rutile germanium oxide, Ge-site Y (YGe), charge +1, spin 1, about C2v symmetry, nucleus: O with 2 Ge at 1.82 Å and 1 Y at 2.11 Å, 2.88 Å from the atom with the most spin, mean of 2 alike
functional: DD-PBE0 on HSE06 geometries
isotropic ¹⁷O hyperfine coupling a: -2.22 MHz
axial ¹⁷O hyperfine coupling b (A∥ = a + 2b): -1.69 MHz
net spin on the atom (in its Voronoi cell): 0.021 electrons

pristine AlN(10-10), ordered monolayer of the phosphonic acid C11H25O3P (R-PO(OH)2 → RPO3H* + H*, R = undecyl, H* on a surface anion)
functional: r2SCAN+rVV10 on rev-vdW-DF2 geometries
remark: this kind of calculation missed its lab check; at one density or more, protons moved, so the layer isn't quite the equation's product; at one density or more, the molecules pull a cation off the surface, and may etch it
packing density with the lowest energy per molecule (out of 2.59, 3.24 and 4.32): 3.24 molecules/nm²

bare Ta(110), Cl atom (bonded to 4 Ta of the surface) of reacted MoCl5 (split into Mo (on Ta) and 5 × Cl (on Ta)), coverage 0.81 per nm²
functional: r2SCAN+rVV10
remark: other products may be lower
shortest bond length Cl-Ta (to the surface): 2.50 Å
longest bond length Cl-Ta (to the surface): 2.94 Å
height above the adsorbate-free surface's top heavy atom: 1.9 Å

H3PO4-induced splitting of Ti(OH)F2-OTi(OH)3 (TiO2 model cluster) at its Ti–O bond under aqueous conditions, 3 further explicit waters, etchant at 1 mol/L, a path on which the metal first binds the new group
functional: r2SCAN-D4/SMD//B3LYP-D4
remark: this method missed its lab check; includes the metal's uptake of water; the metal may hold too few waters; forms with a further bridge, which can be much lower, were left out
Gibbs energy of the reactant complex relative to the separated reactants (25 °C): -31.0 kJ/mol
Gibbs energy of the first transition state relative to the separated reactants (Ti-O forms, 25 °C): -20.7 kJ/mol
Gibbs energy of the first intermediate relative to the separated reactants (with the bond whole and a new group other than water on the metal, 25 °C): -64.9 kJ/mol
Gibbs energy of the second transition state relative to the separated reactants (Ti-O forms, 25 °C): -41.7 kJ/mol
Gibbs energy of the second intermediate relative to the separated reactants (with the bond whole and a new group other than water on the metal, 25 °C): -61.0 kJ/mol
Gibbs energy of the third transition state relative to the separated reactants (2 H transfers, 25 °C): -13.9 kJ/mol

zinc(II) oxide (ZnO), Li-Ag pair (Li(i)–Ag(Zn)), charge 0, Cs symmetry
functional: DFT (r2SCAN)
mean distance from Li to 2 O neighbours (for the defect's Li): 1.823 Å
net spin moment: 0 μB

Mo(110) surface with a 1/2 ML (2×1) oxygen overlayer in threefold sites, C atom (in C6H14N; bonded to 3 H and C; one of 4 alike) of the adsorbed product of the step SiH3(NiPr2) → SiH3* + NiPr2*, coverage 0.89 per nm²
functional: RPBE ΔSCF on r2SCAN+rVV10 geometries
remark: its lab check passed, but had no case like this; the product may have lower forms
core-level C 1s binding energy (from the Fermi level, calibrated to one measured line): 284.33 eV

perovskite SrTiO3 with 4 Ba for Sr in 8 formula units, one quasi-random cell, (111) film at 0% biaxial strain, space group Cc
functional: DD-PBE0 on r2SCAN+rVV10 geometries
remark: not checked against measurements; for one orientation of the dopants
theoretical band gap: 3.58 eV

hydrogen-terminated silicon (110) surface (one H per topmost atom) after uptake of 2.4 HCl per square nanometer, recoil ejection of H from the surface, kick along the outward normal to the H atom, which has 1 H-Si bond to the surface and is outermost, 1.25 nm² cell at 0 K
functional: r2SCAN molecular dynamics
remark: not checked against measurements
outward kinetic energy left to the H once it has escaped (estimated after a recoil of 4.033 eV): 0.11 eV
outward kinetic energy left to the H once it has escaped (estimated after a recoil of 5.515 eV): 1.67 eV

extra Fe atom in OSG (SiCOH) in which one quarter of the bridges are CH2, charge -1, Fermi level at mid-gap, mean over cells' lowest sites
functional: PBEsol on r2SCAN geometries
remark: not checked against measurements; the glass is a bond-switching model
solution energy (against bulk Fe): 5.25 eV
solution energy (against a free Fe atom): -0.41 eV

aqueous hydrolysis of the silicon model compound SiF3-SiH2SiH3 at the Si-Si bond, 3 further explicit waters, in pure water, associative path
functional: ωB97M-V/SMD//B3LYP-D4
remark: this method missed its lab check
electronic energy of the reactant complex relative to the separated reactants: -26.3 kJ/mol
electronic energy of the first transition state relative to the separated reactants (Si-O forms and H transfer): 4.2 kJ/mol
electronic energy of the intermediate relative to the separated reactants (adduct): -44.4 kJ/mol
electronic energy of the second transition state relative to the separated reactants (Si-Si breaks and 3 H transfers): 44.4 kJ/mol
electronic energy of the product complex relative to the separated reactants: -134.3 kJ/mol

amorphous Ga-Zn-O with Ga:Zn = 5:1, O atom (bonded to 3 Ga and 1 Zn; to 2 Ga and 1 Zn without the defect; 2.32 Å from the defect) at an O vacancy holding one H (charge -1; as H on metal; the missing O was bonded to 3 Ga; nearest metals Ga at 1.8 Å, Ga at 1.8 Å, Ga at 2.5 Å, Ga at 3.4 Å and Ga at 3.7 Å)
functional: HSE06 on r2SCAN geometries
remark: such values missed their lab check; a learned potential made the glass; metals trap two of the electrons
quadrupole coupling C_Q of ¹⁷O: 2.00 MHz

Hf at the Mo/β-Si3N4 coincidence phase boundary, (110) plane of Mo against (0001) plane of β-Si3N4, one solute atom per 1.05 nm², matched at 15:2 surface cells, rotated by 19.5°, Si3N4 strained by 3.6% and 1.5%
functional: DFT (PBEsol)
remark: the same calculation in r2SCAN missed its lab check; an idealized interface, with no sites tried inside the Si3N4; the fracture surfaces are metastable
Rice-Wang change in the work of separation per solute atom (negative if embrittling) (solute on the Mo fracture surface): 0.37 eV